Calculated properties

formula & system & theory & remark & result \\
\hline
adsorbate-free Si0.5Ge0.5(001)-2×1 & band of the Si-H stretch of SiH3 bonded to Si (the higher in wavenumber of 2 such; 2 modes per cell) at the reacting site after the step Si2H6(g) → Si2H5* + H* (at the two atoms of one dimer (bare Si and bare Si)), cell area 2.5 nm² & GGA-PBEsol & not checked against measurements; the product may have lower forms; rough, from few k-points & in-plane infrared intensity Ix + Iy per cell 31 km/mol \\
Al diffusion along the coincidence interface of Cu(111) with W(110) & 10:8 lattice match, 5.3° rotation, strains of -0.3% and -2.3% in W & GGA-PBEsol & the same calculation in r2SCAN missed its lab check; an idealized interface & segregation energy referenced to the solute's lowest-energy site in bulk Cu (negative values favor segregation) -0.13 eV \\
a-GaZnO (Ga:Zn = 1:2) & O atom (bonded to 1 Ga and 3 Zn at 1.89 to 2.04 Å), pristine, quenched model 6 & LAK on r2SCAN geometries & such values missed their lab check; a learned potential made the glass & ¹⁷O QCC (C_Q) -2.78 MHz \\
the aqueous cleavage of the Si-N bond of Si(NH2)3-NH2 (a cluster model of silicon nitride) by HF2⁻ & 1 further explicit water, etchant at 1 mol/L, associative path & LC-ωPBE-D3(BJ)/SMD//B3LYP-D4 & this method missed its lab check; with so few waters the separated reactants lie too high, so the etchant seems too reactive & Gibbs free energy of the reactant complex relative to the separated reactants at 25 °C 26.8 kJ mol⁻¹; first transition-state free energy referenced to the reactants at infinite separation (silicon–fluorine bond formation, 25 °C) 59.8 kJ mol⁻¹; ΔG of the adduct intermediate with respect to the separate reactants at 25 °C -2.3 kJ mol⁻¹; free energy of the second transition state (Si–N bond breaking) relative to the isolated reactants at 25 °C 27.8 kJ mol⁻¹; relative free energy of the product complex (PC) at 25 °C, with the sum of the isolated reactants set to zero -26.6 kJ mol⁻¹ \\